[r2SCAN meta-GGA] Na3OCl (space group No. 221), substitutional Br impurity at the Cl site (BrCl), 1 in 8: energy of substitution = 0.26 eV
[PBE+D3] In4GaP2Sb3 (space group Cm): calculated Eg = 0.00 eV
[r2SCAN+rVV10] VN (1 1 0) surface (space group No. 216), 4.6 Å film: density of electronic states g(E) within roughly 0.2 eV on either side of the Fermi level = 0.732 states/eV per atom
[r2SCAN meta-GGA] InGa3P3As (space group No. 1), neutral Ga monovacancy (VGa) (site 3 of 3), 32-atom cell: mean outward NN displacement Δr around the defect = -0.123 angstrom, largest displacement of a host atom = 0.176 angstrom